First-principles data

| compound | case | theory | remark | result |
|---|---|---|---|---|
| In-Ga-Zn oxide (amorphous, 1:1:2 metal atomic ratio) | O atom (bonded to 1 In, 1 Ga and 2 Zn; 3.48 Å from the defect) at interstitial H (charge -1; as a hydroxyl; nearest metals Zn at 2.5 Å, Zn at 2.5 Å, Zn at 2.7 Å, Ga at 2.8 Å and In at 3.1 Å) | r2SCAN meta-GGA | not checked against measurements; a learned potential made the glass; it may ionize in a larger cell; metals trap two of the electrons, and in HSE06 such forms are almost never as stable as charge +1; includes a lasting rearrangement of the glass; without the cell's charged background, about 0.2 eV higher per unit of positive charge; with the core hole its sign may differ | initial-state contribution to the O 1s binding energy shift from the average over O atoms in the defect-free film 0.09 eV; initial-state oxygen 1s core-electron binding energy minus that of the same atom without the defect 0.03 eV |
| host oxygen atom close to the GeO₂/Ge(001) interface | 0.6 Å into the amorphous GeO2 from interface 1, total charge +1, reaction: H in a bond of the channel → H on the interface's O | HSE06 hybrid DFT | one path at one site in one model; an end point may not be fully relaxed; more than one step, with one saddle converged; not checked against measurements | activation energy of the reverse reaction 2.12 eV |
| diamond (C) | Ptᵢ center, lowest-energy state along the hop path | DFT (PBEsol) | a rival form or path lies close; the same calculation in r2SCAN missed its lab check | relaxation volume of the defect with charge 0 24.0 Å³ |
| pristine tungsten (110) substrate | surface W atom (bonded to 10 W, and to O and 2 N of the adsorbate; 0.1 Å above the adsorbate-free surface's top heavy atom) beside intact adsorbed N2O, adsorbed at a surface density of 0.88 × 10¹⁴ per cm² | PBEsol ΔSCF on r²SCAN+rVV10 geometries | its lab check passed, but had no case like this; at best metastable, as a reacted form is lower | BE(W 4f7/2) relative to the Fermi edge with single-line experimental calibration 31.68 eV; binding energy offset of the tungsten 4f7/2 photoemission peak from the substrate's own peak 0.29 eV |
| AlN | Vac_{N}–Ge_{Al}, charge +1, spin 1/2, about Cs symmetry, nucleus: N with 4 Al at 1.86 to 1.92 Å, 4.36 Å from the atom with the most spin, mean of 2 alike | PBEsol on HSE06 geometries | - | a_iso(¹⁴N) 8.56 MHz; axial part b of the ¹⁴N hyperfine interaction (A∥ = a_iso + 2b) 1.22 MHz; ¹⁴N nuclear quadrupole coupling constant 0.37 MHz; spin density integrated over the atom's Voronoi cell 0.027 electrons |
| the second intermediate in the aqueous cleavage of the Si-O bond of Si(OSiH3)F2-OSiH3 (a cluster model of SiO2) by H3PO4 | 6 further explicit waters, etchant at 1 mol/L, associative path; at this point: adduct | B3LYP-D4/C-PCM | - | silicon–oxygen separation along the bond to the leaving group 1.961 angstrom |
| amorphous Hf0.5Zr0.5O2 on amorphous SiO2 | O atom (bonded to 1 H at 0.97 Å and 3 Hf at 2.15 to 2.35 Å; bonded to the added H; 4.4 Å into the amorphous Hf0.5Zr0.5O2 from the interface) at interstitial H (charge +1; 4.6 Å into the amorphous Hf0.5Zr0.5O2 from the interface) in a stack | HSE06 hybrid DFT | one small model of the interface | q_O (IAO, ground state) -0.72 e |
| adlayer of TiCp on Si/Ti-terminated C54-TiSi2(131) (axes a < b < c) | surface cell area 1.84 nm² | rev-vdW-DF2 | - | work function at an adsorbate density of 2.2 nm⁻² 3.68 eV; mean atoms-in-molecules (Bader) net charge per adsorbate at 2.2 per square nanometre 0.51 e; work function at an adsorbate density of 2.7 nm⁻² 3.54 eV; mean atoms-in-molecules (Bader) net charge per adsorbate at 2.7 per square nanometre 0.45 e; work function at an adsorbate density of 3.3 nm⁻² 3.71 eV; mean atoms-in-molecules (Bader) net charge per adsorbate at 3.3 per square nanometre 0.48 e |